Calculated properties

According to SevenNet-0 (machine-learned potential), trigonal RbHgGaF6 (P312, trigonal) has a formation energy from the elements of -2.29 eV per atom.

According to GAM, SrGeO3 (Pm-3m) has a formation energy from the elements of -1.90 eV per atom.

At the LDA level, tetragonal ZnSn4Se5 (I4, tetragonal) (remark: doubtful: it includes the strain energy of another functional's geometry) shows a formation energy from the elements of -0.40 eV per atom.

According to PBEsol, orthorhombic Ga5AlP4As2 (Pmm2, orthorhombic) has a formation energy from the elements of -0.40 eV per atom.

According to r2SCAN, tetragonal Cs4Li4Te3S (I4mm, tetragonal) has a formation energy from the elements of -1.28 eV per atom.

At the PET-MAD-S 1.6 (machine-learned potential) level, tetragonal Hg4SSeTe2 (I-42m, tetragonal) shows a formation energy from the elements of -0.21 eV per atom.

According to SCAN, CuAl2-type In2Cu (remark: doubtful: it includes the strain energy of another functional's geometry) has a formation energy from the elements of -0.03 eV per atom.

At the GAM level, BaRaSe2 (Pmmm) (3 + 3 superlattice) shows a formation energy from the elements of -1.70 eV per atom.

According to r2SCAN, RuRh2Zn (Cmmm) has a formation energy from the elements of -0.06 eV per atom.

According to LDA, tetragonal Na2ScCl5 (P4/mmm, tetragonal) (remark: doubtful: it includes the strain energy of another functional's geometry) has a formation energy from the elements of -1.97 eV per atom.

According to LDA, BiPO4 (Cmcm) has a formation energy from the elements of -2.31 eV per atom. Experiment gives BiPO4 (monoclinic, P21/c) a formation enthalpy of -1173 kJ/mol.

According to MS2, monoclinic Cs3Rb3Au2Br4 (C2/m, monoclinic) (remark: doubtful: it includes the strain energy of another functional's geometry) has a formation energy from the elements of -1.29 eV per atom.

At the MACE-MPA-0 (machine-learned potential) level, orthorhombic In3NbO4 (Imm2, orthorhombic) shows a formation energy from the elements of -1.61 eV per atom.

According to r2SCAN, hexagonal YAlSi (P-62m, hexagonal) has a formation energy from the elements of -0.60 eV per atom.

According to PET-MAD-S 1.6 (machine-learned potential), triclinic La4Se5S (P-1, triclinic) has a formation energy from the elements of -2.27 eV per atom.

According to HSE06, orthorhombic Ni4CuAgAl2 (Cmmm, orthorhombic) has a formation energy from the elements of -0.28 eV per atom.

At the r²SCAN+SOC level, rhombohedral Sr2PtRh3 (R-3m, rhombohedral) shows a formation energy from the elements of -0.47 eV per atom.

At the AM05 level, defect chalcopyrite CdGa2Te4 (remark: doubtful: it includes the strain energy of another functional's geometry) shows a formation energy from the elements of -0.35 eV per atom.

At the PBEsol level, cubic Sr3GaO (Pm-3m, cubic) shows a formation energy from the elements of -1.27 eV per atom.

According to r2SCAN, orthorhombic HfV2WN4 (Pmm2, orthorhombic) has a formation energy from the elements of -1.12 eV per atom.

At the LDA level, rhombohedral AgBiSTe (R3m, rhombohedral) shows a formation energy from the elements of -0.19 eV per atom.

According to r2SCAN, BaLaAl2Ge2 (P-3m1) has a formation energy from the elements of -0.67 eV per atom.

At the PBEsol level, rhombohedral Ga5PAsSb3 (R3m, rhombohedral) shows a formation energy from the elements of -0.16 eV per atom.

According to HSE06, InSbO4 (Cmcm) has a formation energy from the elements of -1.30 eV per atom.